Calculated properties

With DD-PBE0 on HSE06 geometries, we obtain for Y-site Si next to an O vacancy (Si(Y)–V(O)) in bixbyite Y2O3 (charge +2, spin 1/2, on the Y site with 6 O at a mean 2.28 Å, about C1 symmetry, nucleus: Y with 5 O at 2.19 to 2.46 Å, with the most spin) an atomic spin population (Voronoi partitioning) of 0.233 electrons.
With r²SCAN+rVV10//rev-vdW-DF2, we obtain for Al(acac) adsorbed on Al/Ru-terminated RuAl(110) (acac: acetylacetonate) (remark: the same calculation in rev-vdW-DF2 missed its lab check; the slab's lower magnetic state isn't used) an E_f (vs. Al(s), CH4(g), H2O(g), H2(g)) of 2.54 eV.
With DFT-PBEsol, we obtain for polar o-HfO2 with 3.12% of the cations replaced by Be and 1.56% of the O sites left vacant as compensation (film orientation (111), biaxial strain 0%, one Hf31BeO63 SQS, switching path: uniform, polar ↔ spacer layer swap) (remark: not checked against measurements) an energy difference between the reversed and initial states at fixed dopant positions of -3.5 meV per formula unit and a spontaneous polarisation along c, taken as half the switched charge of 48.0 μC/cm2.
Calculations on H_i near the interface between amorphous Al2O3 and β-Ga2O3(-201) (d = 4.7 Å from interface 1 into a-Al2O3, bonding: 1 O (q = +1), 2 Al (q = -1)) with hybrid DFT (HSE06) (remark: one site in one model; shallow levels aren't counted; its depth differs with its charge) yield a stable charge across the gap of β-Ga2O3 of 1 e.
With RPBE//rev-vdW-DF2, we obtain for the reaction CoCp2* → Co(cyclo[CCHCHCHCH])(Cp)* + H* on Co/Si-terminated CoSi(100) precovered with 10.2 H per nm² (1.56 nm² cell) (remark: includes a transfer of charge that depends on the cell, and is probably overstated) a transition-state energy relative to the adsorbed reactant of 1.03 eV.
With TASK on r²SCAN geometries, we obtain for Cd-substituted 4H-SiC (P63mc, 6.25% of Si atoms replaced, dopant density 3.0×10²¹ cm⁻³) (neutral dopants periodically arranged on hexagonal sites (4 C neighbors, symmetry 3m), undoped lattice constants from r2SCAN, SOC omitted) (remark: not checked against measurements; another form is close in energy, and other methods may prefer it; the conduction band edge is ill-defined) a shift due to doping of the lowest-lying minority-spin state of the split conduction band minimum (CBM) of 0.012 eV, a spectral weight of the lowest minority-spin CBM-derived level of 22 %, a ΔE on doping, 2nd-lowest split CBM level (minority spin) of 0.230 eV, a minority-spin spectral weight of the second-lowest CBM sublevel of 31 %, a minority-spin doping-induced shift of the third-lowest split conduction band edge level of 0.631 eV and a w_3 of the split conduction band minimum (minority spin) of 26 %.
Calculations on the band of the bend of OH bonded to two Hf (the 2nd highest in wavenumber of 3 such; one mode per cell) at the reacting site after the step N-H* + HfCl4 → N-HfCl3* + HCl on aminated monoclinic HfO2(001) with 3.8 bridging NH2 and 3.8 bridging OH per nm² (lateral cell size 1.1 nm²) with rev-vdW-DF2 (remark: not checked against measurements; the product may have lower forms) yield an IR intensity per cell from the dynamic dipole normal to the surface of 0.3 km/mol.
With ωB97M-V//ωB97X-D3(BJ), we obtain for the gas-phase dissociative electron attachment e⁻ + CrCp(CO)2(NO) → CrCp(CO)(NO)⁻ + CO (remark: not checked against measurements; the double hybrid and the other functionals disagree; spin-contaminated) a minimum energy thermochemically required for the reaction at 0 K of 0.12 eV.
Calculations on Ag(111) + 6.9 O/nm² (adsorbed on the bare surface) (lateral cell area of 0.86 nm²) with RPBE//r²SCAN+rVV10 (remark: a rebuilt layer, which a real surface needn't reach; r2SCAN+rVV10 missed its lab check on level shifts) yield an electronic work function of 4.74 eV and a Φ(modified) − Φ(unmodified) of 0.48 eV.
Calculations on Cu on Mg's site in MgO in Fm-3m (charge 0, spin 1/2, about D4h symmetry, nucleus: Mg with 6 O at 2.06 to 2.11 Å, 4.22 Å from the atom with the most spin, mean of 4 alike) with PBEsol on HSE06 geometries (remark: the isotropic part lacks core polarization) yield an A_iso(²⁵Mg) of -0.64 MHz and an axial component b of the ²⁵Mg hyperfine tensor (A_∥ = A_iso + 2b) of -0.15 MHz.
Calculations on the gas-phase transition state leading from RhCl(CO) and H2S to the oxidative-addition product RhH(SH)Cl(CO) (triplet PES) with ωB97X-D3(BJ) yield an absolute value of the imaginary frequency of 603 cm-1, a total Hirshfeld charge of the reactant 1 fragment of 0.02 e and a total spin population on the atoms of the first reactant of 1.60.
Calculations on a Zn atom (bonded to 4 O; 3.67 Å from the defect) at interstitial H (charge -1; as H on metal; nearest metals Zn at 1.6 Å, Zn at 1.6 Å, Zn at 2.6 Å, Zn at 2.7 Å and Zn at 2.9 Å) in amorphous In-Zn oxide (In:Zn = 1:5) with DFT (r2SCAN) (remark: not checked against measurements; a learned potential made the glass; the structure isn't a minimum in HSE06; usually not the lowest form at this charge; includes a lasting rearrangement of the glass; without the cell's charged background, about 0.2 eV higher per unit of positive charge; with the core hole its sign may differ) yield a ΔE_B(Zn 1s, initial state) with respect to the pristine-film Zn average of 0.08 eV and a Zn 1s binding energy shift without final-state effects, relative to the same atom in the absence of the defect of -0.05 eV.
With DFT-PBEsol, we obtain for the band of the W-F stretch of F bonded to W (one mode per cell) at the reacting site after the step WF6 → WF5* + F* on Ru(0001), with a quarter layer of O in hcp hollows (2×2) (lateral cell size 1.0 nm²) (remark: the product may have lower forms) a d_avg of the bonds involved in the stretching mode of 1.875 Å.
With LAK on r²SCAN geometries, we obtain for O-substituted Ge (Fd-3m, dopant site fraction 3.12%, dopant density 1.4×10²¹ cm⁻³) (periodic array of neutral dopants, at the undoped r2SCAN lattice, site symmetry mm2, no spin-orbit coupling, conduction band edge taken at L) (remark: not checked against measurements; the host is distorted throughout the cell; another form is close in energy, and other methods may prefer it; a negative gap means that bands overlap; its carriers are neither clearly free nor bound) a theoretical doped-supercell band gap (filled to empty bands, sampled k-points) of -0.084 eV.
Calculations on the 24 In atoms in a-In-Ga-O (cation ratio In:Ga = 1:2) (quenched, defect-free, sample ID 7) with DFT (r2SCAN) (remark: such values missed their lab check, which had only other elements; a learned potential made the glass) yield a mean abs(C_Q) of In-115 over all sites of 240 MHz, a mean absolute ¹¹⁵In C_Q of the 9 InO5 sites of 240 MHz and a mean absolute ¹¹⁵In C_Q of the 13 InO6 sites of 235 MHz.
Calculations on an ordered monolayer of the amine C10H6F17N (R-NH2 → RNH2*, R = 1H,1H,2H,2H-perfluorodecyl) on bare Ir(111) substrate (2-molecule cell, 3.14 molecules/nm²) with r²SCAN+rVV10 on rev-vdW-DF2 geometries (remark: not checked against measurements; a thicker slab probably binds a little more strongly) yield a ΔE_rxn per molecule (vs uncoated surface + gas, negative if favourable) of -2.22 eV.
With r²SCAN+rVV10 + harmonic transition-state theory on rescaled r²SCAN geometries and vibrations, we obtain for interstitial F diffusion in VSi2 (vanadium silicide) in P6_222, hexagonal (HF/H2 atmosphere with 1 bar of each gas, along the fastest direction [001], extrapolated from the dilute regime assuming no compound forms) (remark: not checked against measurements; reaching this path from the most stable site may cost more) a log10 permeability in atoms/(m·s) at 100 °C of -45.1, a log10 permeability in atoms/(m·s) at 400 °C of -17.1 and a log10 permeability in atoms/(m·s) at 800 °C of -4.0.
With DFT-PBEsol, we obtain for GaN with 16.7% cation-site In doping in the layered-hexagonal (h-BN-type) phase, layers held planar (-2% biaxial strain relative to the wurtzite phase's (0001) plane, one Ga40In8N48 SQS cell) (remark: not checked against measurements) a lattice constant a of 3.176 Å and a unit-cell parameter c of 5.763 Å.
Calculations on an O atom (bonded to 2 In and 1 Ga; to 2 In, 1 Ga and 1 Zn without the defect; 3.08 Å from the defect) at an O vacancy with one H 2.6 Å away (charge -1; as H on metal; the missing O was bonded to 3 In; the metals nearest to the vacant site are In at 1.9 Å, In at 2.2 Å, In at 2.3 Å, In at 2.9 Å and Zn at 3.2 Å) in amorphous In-Ga-Zn oxide (In:Ga:Zn = 10:1:1) with LAK on r²SCAN geometries (remark: such values missed their lab check; a learned potential made the glass; it may ionize in a larger cell; metals trap two of the electrons, and in HSE06 such forms are almost never as stable as charge +1) yield a ¹⁷O quadrupole coupling C_Q (eQV_zz/h) of 3.89 MHz.
Calculations on the reaction HCOOH* → HCO* + OH* on Rh(111) precovered with 1.3 acac per nm² (1.57 nm² cell, acac: acetylacetonate) with harmonic transition-state theory on r²SCAN+rVV10//rev-vdW-DF2 (remark: the same calculation in rev-vdW-DF2 missed its lab check on clean surfaces' barriers; the barrier may be too high, as the path starts above the reactants' lowest state; the slab's lower magnetic state isn't used) yield a log10 of the rate constant of the forward reaction in s⁻¹ at 200 °C of 6.7, a log10 of the rate constant of the forward reaction in s⁻¹ at 300 °C of 7.7, a log10 of the rate constant of the forward reaction in s⁻¹ at 400 °C of 8.4 and a log10 of the reverse rate coefficient in s⁻¹ per surface site at 300 °C, for unit coverages of the reacting species of 6.3.
With optB88-vdW//rev-vdW-DF2, we obtain for the reaction IrF6* → IrF5* + F* on Si-terminated IrSi(011) (axes b < a < c) precovered with 19.1 Ir per nm² (simulation cell of 1.57 nm² in the surface plane) (remark: the same calculation in rev-vdW-DF2 missed its lab check on clean surfaces' barriers; the surface itself rearranges; it binds differently on the clean surface; the clean surface's value is doubtful) a transition-state energy relative to that on the clean surface, both referenced to the gas phase of 1.90 eV.
Calculations on As on Si's site next to Mg on Si's site in 4H-SiC in P63mc (4H polytype, charge -1, C1 symmetry) with RPBE at r²SCAN's lattice (remark: the structure may be metastable in r2SCAN) yield a ⟨d(Mg–C)⟩ over 4 C neighbors of the defect Mg of 2.078 Å.
Calculations on Ga-site Fe next to Ga-site Mg (Fe(Ga)–Mg(Ga)) in β-Ga2O3 (charge +1, spin 3/2, on the Ga site with 6 O at a mean 2.00 Å and the Ga site with 6 O at a mean 2.00 Å, about C1 symmetry, nucleus: O with 1 Fe at 1.91 Å and 3 Ga at 1.92 to 2.20 Å, 1.91 Å from the atom with the most spin) with hybrid DFT (HSE06) (remark: the ground state is unsure) yield a ¹⁷O A-tensor eigenvalue of smallest magnitude of -7.37 MHz, a ¹⁷O HFC principal value A_ii (second largest in magnitude) of -8.25 MHz, a ¹⁷O A-tensor eigenvalue of largest magnitude of 9.21 MHz and a core correction A_1c to the ¹⁷O Fermi-contact hyperfine coupling of -3.98 MHz.
With TASK, we obtain for vacant O site near the boundary between non-crystalline ZrO2 and non-crystalline SiO2 (at a depth of 0.3 Å in amorphous ZrO2 from interface 1) (remark: one site in one model; the glass itself may hold the carrier; the same calculation in HSE06 missed its lab check) a thermodynamic transition level ε(0/-1) relative to the valence band maximum of amorphous ZrO2 of 4.18 eV and a thermodynamic transition level ε(-1/-2) relative to the valence band maximum of amorphous ZrO2 of 4.33 eV.
With r²SCAN+rVV10, we obtain for an isolated slab with 6 metal-atom layers built from bulk P42/nmc Hf0.5Zr0.5O2 in the (101) orientation (hkl in the 3.6 × 3.6 × 5.2 Å setting, alternating-plane Hf/Zr ordering, unpassivated, 2 Gd-substituted Hf sites and 1 O vacancy per 45 Å² cell, dopants in the first cation layer from the surface) (remark: not checked against measurements; the doped film is only metastable) an average change in bond vectors upon doping, cation layer 1 counted from the surface near the dopants of 0.41 Å, an average change in bond vectors upon doping, cation layer 2 counted from the surface near the dopants of 0.43 Å, an average change in bond vectors upon doping, cation layer 3 counted from the surface near the dopants of 0.10 Å, an average change in bond vectors upon doping, cation layer 4 counted from the surface near the dopants of 0.03 Å, an average change in bond vectors upon doping, cation layer 5 counted from the surface near the dopants of 0.01 Å and an average change in bond vectors upon doping, cation layer 6 counted from the surface near the dopants of 0.01 Å.
With RPBE on r²SCAN geometries, we obtain for interstitial Os (Os(i)) in MoP (molybdenum phosphide) in P-6m2, hexagonal (remark: not checked against measurements) an Os defect formation energy (reference: elemental bulk Os) of 6.37 eV.
Calculations on Mg on C's site next to interstitial H in C in Fd-3m (charge 0, spin 1/2, about Cs symmetry, nucleus: C with 4 C at 1.46 to 1.56 Å, 1.46 Å from the atom with the most spin, mean of 2 alike) with hybrid DFT (HSE06) yield an isotropic ¹³C hyperfine coupling constant of -12.0 MHz, an axial component b of the carbon-13 hyperfine tensor (A∥ = a + 2b) of 1.36 MHz, an atomic spin population (Voronoi partitioning) of 0.001 electrons, an integrated s spin density inside the atomic PAW sphere of -0.002 electrons and an integrated p spin density inside the atomic PAW sphere of -0.003 electrons.
Calculations on O-site C next to Hf-site Mg (C(O)–Mg(Hf)) in ordered Hf0.5Zr0.5O2 in Pc, monoclinic (polar orthorhombic phase, Hf and Zr in alternate (001) planes, charge -1, spin 1/2, on the O site with 2 Hf and 1 Zr at a mean 2.11 Å, about C1 symmetry, nucleus: O with 1 C at 1.40 Å, 1 Mg at 2.01 Å and 1 Zr at 2.14 Å, 1.4 Å from the atom with the most spin) with hybrid DFT (HSE06) yield an isotropic part of the ¹⁷O hyperfine tensor of -15.3 MHz, a ¹⁷O dipolar hyperfine coupling T (A∥ = a_iso + 2T) of -20.5 MHz, an oxygen-17 quadrupole coupling constant (QCC) of -7.56 MHz, an asymmetry parameter of the electric-field-gradient (EFG) tensor of 0.64, an atomic spin population (Voronoi partitioning) of 0.118 electrons and an integrated s spin density inside the atomic PAW sphere of 0.002 electrons.
Calculations on a C atom (in C4H10N; bonded to 2 H, N and C; one of 2 alike) of the adsorbed product of the step Ta(NtBu)(NEt2)3 → Ta(NtBu)(NEt2)2* + NEt2* on bare TiN(100) (coverage 0.86 per nm²) with RPBE ΔSCF on r²SCAN+rVV10 geometries (remark: its lab check passed, but had no case like this; the product may have lower forms; the hole is probably overscreened in this small cell) yield a C 1s BE (vs. E_F, one-point calibration to experiment) of 286.28 eV.
Calculations on Ga-site Mg next to P-site Te (Mg(Ga)–Te(P)) in GaP (gallium phosphide) (charge 0, atom: Te with 3 Ga at 2.61 Å and 1 Mg at 2.72 Å, part of the defect) with r²SCAN ΔSCF (remark: such values missed their lab check, which had only other elements; one k-point can split like atoms by about 0.3 eV) yield a Te 3d core-level binding energy shift relative to substitutional Te on the P site in charge state +1 of -0.55 eV, an initial-state Te 3d binding-energy shift with respect to the Te_P defect with charge +1 of -0.65 eV and a final-state contribution to the Te 3d core-level shift relative to Te on the P site in charge state +1 of 0.10 eV.
Calculations on an O atom (bonded to 2 Ga and 1 Zn; 2.76 Å from the defect) (the higher in coupling of 2 such) at an O vacancy (charge 0; the missing O was bonded to 1 In and 2 Ga; nearest metals Ga at 1.6 Å, Ga at 1.8 Å, In at 2.5 Å, Ga at 3.0 Å and Zn at 3.2 Å) in amorphous InGaZnO_x (In/Ga/Zn molar ratio 1/3/2) with LAK on r²SCAN geometries (remark: such values missed their lab check; a learned potential made the glass) yield a ¹⁷O quadrupole coupling C_Q (eQV_zz/h) of 5.09 MHz.
Calculations on the etch step (*O)2SiF2 + H2O(g) → (*O)SiF2(OH) + *OH (H2O breaking the Si-O back bond; once the site has reacted with 1 HF) on amorphous SiO2 terminated with free OH groups at 1.4 per nm² (Si center, neighbors before reaction F (1.58 Å), F (1.58 Å), O (1.59 Å) and O (1.61 Å), scission of the 1.61 Å bond, 1.45 nm² cell) with r²SCAN+rVV10 (remark: one patch of a glass that a learned potential made; one site of one small amorphous model; the surface is metastable, as it has a lower form; charges from the smooth valence density) yield a Bader effective charge of the reacting Si atom at the reaction's saddle point of 3.27 e and a Bader effective charge of the reacting H atom at the reaction's saddle point of 0.67 e.